Computed values

With RPBE//rev-vdW-DF2, we obtain for the reaction Ru(acac)3* → Ru(CH3C(O)CC(CH3)O)(acac)2* + H* on Al-terminated RuAl(100) precovered with 14.9 Al per nm² (1.61 nm² cell, acac: acetylacetonate) (remark: the barrier may be far too high, as the path may not begin at the reactant's lowest pose; the layer is metastable; the barrier may be too low, as DFT didn't follow the whole path) an energy barrier for the surface reaction from the adsorbed initial state of 1.52 eV and an apparent activation barrier, referenced to the gas-phase reactant of 0.73 eV.
With PBE0-D3(BJ)//ωB97X-D3(BJ), we obtain for the gas-phase dissociative electron attachment e⁻ + LaCl2(OtBu) → LaCl(OtBu) + Cl⁻ (remark: not checked against measurements) a thermochemical threshold Eth(0 K) of 1.69 eV.
With hybrid DFT (HSE06), we obtain for interstitial Ta in alpha-Al2O3 (space group R-3c) (charge +1, spin 1, about S6 symmetry, nucleus: Al with 6 O at 1.82 to 2.01 Å, 2.87 Å from the atom with the most spin, mean of 6 alike) a Voronoi atomic spin population ρ of 0.010 electrons, a p-projected spin magnetization within the atom's PAW sphere of -0.001 electrons and an integrated d spin density inside the atomic PAW sphere of 0.003 electrons.
With r²SCAN+rVV10//rev-vdW-DF2, we obtain for the splitting of surface-bound SiH2I2 into surface-bound SiH2I and I on the Ni/Si-terminated (111) face of NiSi already carrying 7.8 adsorbed nickel atoms per square nanometer (1.16 nm² surface supercell) (remark: not checked against measurements; the surface itself rearranges; an adsorbate has partly split; an adsorbed state may be short-lived; it may split as it lands; a bond is so stretched that an adsorbate may be little more than its pieces) a surface reaction energy ΔE, each adsorbate in its own cell of -0.38 eV.
Calculations on the reactant adduct in the vapor-phase protolysis step NbCl5 + CH3CH2OH → Nb(CH3CH2O)Cl4 + HCl (spin singlet) with r²SCAN-D4//ωB97X-D3(BJ) (remark: not checked against measurements) yield an enthalpy minus the summed enthalpies of the isolated reactants, all at 298 K of -79.9 kJ/mol.
Calculations on the reaction NH2N(CH3)2(g) → NH2* + N(CH3)2* (dissociative adsorption; NH2 goes to the Ga rest atom and N(CH3)2 to the Ga adatom) at an adatom and the nearest rest atom (bare Ga and bare Ga) on clean GaN(0001) 2x2, Ga adatom model (surface cell area 1.05 nm²) with HSE06-D3(BJ)//r²SCAN+rVV10 (remark: r2SCAN+rVV10 missed its lab check on barriers) yield an energy barrier measured from the adsorbed state of 1.23 eV, a transition-state energy relative to the separated reactants of -0.44 eV and a reverse reaction barrier of 3.15 eV.
Calculations on CH3CH2CHC on Si-terminated HfSi(210) (b < c < a setting) with r²SCAN+rVV10//rev-vdW-DF2 (remark: the same calculation in rev-vdW-DF2 missed its lab check) yield an E_f (vs. CH4(g), H2(g)) of 3.51 eV.
With HSE06 on r²SCAN geometries, we obtain for a Zn atom (bonded to 4 O; 3.86 Å from the defect) at interstitial H (charge -1; as H on metal; nearest metals Zn at 1.6 Å, Zn at 1.8 Å, Ga at 2.5 Å, Zn at 3.1 Å and Zn at 3.3 Å) in a-In–Ga–Zn–O with cation ratio In:Ga:Zn = 1:3:6 (remark: such values missed their lab check; a learned potential made the glass; usually not the lowest form at this charge) an electric quadrupole interaction constant C_Q(⁶⁷Zn) of -18.1 MHz.
With HSE06 on r²SCAN geometries, we obtain for R3m-phase InGaZnO4 doped on the Ga site at Re/(Re + Ga) = 11.1 at.% (1.4×10²¹ Re atoms/cm³) (crystalline, Ga and Zn in distinct layers, ordered neutral dopants, lattice constants fixed at pristine r2SCAN values, dopant site symmetry m, SOC neglected) (remark: not checked against measurements; another form is close in energy, and other methods may prefer it) a shift of the valence band maximum on doping, referenced to the host atomic cores of -0.032 eV, an unfolded weight at the valence band edge Ev of 90 %, a Re share of the VB edge of 0.8 %, an energy of the minority-spin valence band edge relative to the majority-spin edge of 0.039 eV, a CBM energy of the doped crystal relative to the pristine CBM, after alignment at the host cores of 0.151 eV and a remaining spectral weight at the bottom of the conduction band of 82 %.
With DD-RSH-CAM, we obtain for interstitial Fe in Ga3AlP4 (space group P-43m) (an ordered alloy) (remark: this charge state isn't settled) a shortest Fe–P bond length, q = +2 of 2.41 Å, a shortest Fe–P bond length, q = +1 of 2.39 Å and a shortest Fe–Ga bond length, q = 0 of 2.51 Å.
Calculations on the loss of one H atom from adsorbed BH3 to the Mo(110) surface, leaving BH2* and H*, at an oxygen precoverage of 10.7 atoms per nm² (1.12 nm² surface supercell) with RPBE//rev-vdW-DF2 (remark: the layer has a lower arrangement that the search missed; the layer rearranges into a higher form than its reference, and a lower one may exist) yield a difference in gas-referenced transition-state energy between the covered and clean surfaces (covered − clean) of 0.61 eV.
With transition-state theory on r²SCAN+rVV10, we obtain for the reaction O-H* + POCl3 → O-POCl2* + HCl (first ligand exchange) on α-cristobalite SiO2(101) slab with 4.9 single Si–OH groups per square nanometer of surface (1.63 nm² surface cell) (remark: this method missed its lab check on barriers) a log10 reaction rate (s⁻¹ per free site, from the gas, 1 Torr, 100 °C) of -12.2, a log10 reaction rate (s⁻¹ per free site, from the gas, 1 Torr, 200 °C) of -9.7, a log10 reaction rate (s⁻¹ per free site, from the gas, 1 Torr, 300 °C) of -8.0, a log10 reaction rate (s⁻¹ per free site, from the gas, 1 Torr, 400 °C) of -6.8, a log10 of the rate constant (s⁻¹) for reaction from the adsorbed state at 100 °C of -8.8 and a log10 of the rate constant (s⁻¹) for reaction from the adsorbed state at 200 °C of -4.5.
With BEEF-vdW + harmonic transition-state theory on rescaled rev-vdW-DF2 geometries and vibrations, we obtain for N diffusion into the Si-terminated NbSi2(10-12) surface (most weakly bound atom of a 9.8 atoms/nm² N adlayer (10 per cell), the rest remaining adsorbed, from its most stable subsurface site within 2.15 Å of the surface to its most stable site at a depth of 2.15–4.3 Å) (remark: not checked against measurements; the layer reconstructs the surface, and other reconstructions may be lower) a rate constant at 200 °C expressed as log₁₀(k/s⁻¹) of -6.3, a rate constant at 300 °C expressed as log₁₀(k/s⁻¹) of -2.9 and a rate constant at 400 °C expressed as log₁₀(k/s⁻¹) of -0.5.
With LAK + Landauer transport, we obtain for Ag_Al substitution at the Σ3 (111)[1-10] STGB in CsCl-type NiAl (boundary loaded with 7.04 solute atoms per nm²) (remark: the same calculation in r2SCAN missed its lab check on pure metals' clean boundaries; may not be converged) an additional specific resistance due to the solute of 0.132 fΩ m², an AR of 0.850 fΩ m², an average probability of electron reflection of 47.8 % and a Landauer conductance per unit area of 0.5625 ×10¹⁵ S/m².
Calculations on the complex formed by substitutional C on the O site and substitutional Ti on the Hf site (CO–TiHf) in ordered Hf0.5Zr0.5O2 (space group #7) (polar orthorhombic phase, Hf and Zr in alternate (001) planes, charge +1, spin 1/2, on the O site with 2 Hf and 1 Zr at a mean 2.11 Å, about C1 symmetry, nucleus: O with 2 Zr at 2.00 to 2.08 Å and 1 Ti at 2.33 Å, 2.64 Å from the atom with the most spin) with r²SCAN on HSE06 geometries (remark: this charge is never the stable one; the sign means little, as η is near 1) yield a CQ(¹⁷O) of -1.48 MHz.
Calculations on an O atom (in C9H21O3Ti; bonded to C and Ti, and to In of the surface; one of 2 alike) of the adsorbed product of the step O-H* + Ti(OiPr)4 → O-Ti(OiPr)3* + iPrOH on hydroxylated cubic bixbyite In2O3(111) (3.4 bridging OH/nm²) (coverage 0.56 × 10¹⁴ cm⁻²) with HSE06 ΔSCF on r²SCAN+rVV10 geometries (remark: not checked against measurements; the product may have lower forms) yield an O 1s core-level shift (CLS) vs. O bonded to C and Ti in gas-phase Ti(OiPr)4 of -0.51 eV.
With hybrid DFT (HSE06), we obtain for substitutional Al on the Ti site (AlTi) in tausonite (SrTiO3) (remark: not checked against measurements) a most positive stable charge of 1 e and a lowest stable defect charge state of -1 e.
With LDA on r²SCAN+rVV10 geometries, we obtain for a free-standing (110) film of 12 cation layers cut from anatase (I41/amd) TiO2 (with 1 HF taken up on each face per 25 Å² cell) (remark: not checked against measurements; these methods wrongly put other TiO2 phases below rutile) a ΔE vs. bulk rutile (P42/mnm) + free HF at 0 K of -33.1 meV per cation and a bulk energy of the corresponding polymorph with respect to rutile (P42/mnm) of -35.8 meV per cation.
With DFT (r2SCAN), we obtain for an ordered alloy with Se substituting for 1 of 16 Ru atoms in Ru (space group #194) (neutral Ru15Se cell of symmetry Pm) (remark: good to about 1 Å³) a volume change per Se atom relative to the pure host of 3.0 Å^3.
With rev-vdW-DF2, we obtain for Al(CH3)2Cl on the Al-terminated (10-11) surface of Ni2Al3 (remark: this method missed its lab check) a chemisorption or physisorption energy (negative if bound) of -1.71 eV and an energy of formation from Al(s), CH4(g), HCl(g) and H2(g) of -1.56 eV.
Calculations on gaseous Ni(EtCp)2 (name: bis(ethylcyclopentadienyl)nickel) with binary-encounter-Bethe (BEB) theory on G0W0 levels//ωB97X-D3(BJ) (remark: not checked against measurements) yield a maximum total electron-impact ionization cross section of 39.5 Å² and an energy of the electron-impact ionisation cross-section maximum of 76 eV.
With DD-PBE0, we obtain for interstitial O in amorphous In-Ga oxide (In:Ga = 1:5) (Fermi level at the conduction band minimum, against ½O2) (remark: a learned potential made the glass; not checked against measurements, and a related check on crystals missed) a std. dev. of formation energy over sites, q = -2 of 0.37 eV.
With r²SCAN+rVV10, we obtain for the band of the Zn-O stretch of O bonded to two Ga and two Zn (mixed with the Zn-C stretch of CH2 bonded to C and Zn; one mode per cell) at the reacting site before the step O-H* + O-ZnEt* → (O)2Zn* + C2H6 (earlier: ZnEt2 binds at O-H and loses Et as C2H6) on amorphous InGaZnO4 with 6.9 OH per nm² (1.2 nm² cell) (remark: one small patch, and a learned potential made the glass) a mean bond distance of the stretching bonds of 1.918 Å, a k∥ (Cartesian, interatomic, along the bond) of 8.3 eV/Å² and a fraction of the band's vibrational character from the assigned motion of 26 %.
Calculations on a Cl atom (in Cl3Ti; bonded to Ti, and to Zr of the surface; Cl-Ti 2.38 Å, Cl-surface Zr 2.76 Å) of the adsorbed product of the step O-H* + TiCl4 → O-TiCl3* + HCl on hydroxylated monoclinic ZrO2(-111), with 4.5 bridging OH per nm² (coverage 0.75 per nm²) with r²SCAN ΔSCF on r²SCAN+rVV10 geometries (remark: its lab check passed, but had no case like this; the product may have lower forms) yield a Cl 2p3/2 core ionization energy (relative to the vacuum level of the surface with no adsorbate, calibrated using one experimental peak) of 203.36 eV.